Computed values

The (100) surface of Sc4SiSe3 (I4/mmm) was studied in DFT-r2SCAN, where its work function equals 3.26 eV.
Within DFT-r2SCAN, a Zr2TcAl(103) slab (P4/mmm) is found to have a work function of 3.93 eV.
Within DFT-r2SCAN, a Hf5TaGe4(121) slab (P4/m) is found to have a work function of 3.93 eV.
an Ac2SnTe(100) slab (I4_1/amd) was studied in DFT-r2SCAN, where its work function equals 3.31 eV.
a La2AgSe(010) slab (Cmcm) was studied in DFT-r2SCAN, where its work function equals 2.76 eV.
Within DFT-r2SCAN, a ZrNb2N(210) slab (P4/nmm) is found to have a work function of 3.45 eV.
Within DFT-r2SCAN, a Ti2Ge3(021) slab (Cmce) is found to have a work function of 4.09 eV.
The (001) surface of alpha-WB (I41/amd) was studied in DFT-PBEsol, where its work function equals 4.71 eV.
Within r2SCAN+rVV10, a Zr2Sn(111) slab (I4/mcm) is found to have a work function of 3.99 eV.
Within DFT-r2SCAN, a MnRh4Ge2(01-18) slab (R-3m) is found to have a work function of 4.59 eV.
The (213) surface of WPd3 (I4/mmm) was studied in DFT-r2SCAN, where its work function equals 4.83 eV.
Within DFT-r2SCAN, a Zr2Ta3Ge4(111) slab (Pnma) is found to have a work function of 4.24 eV.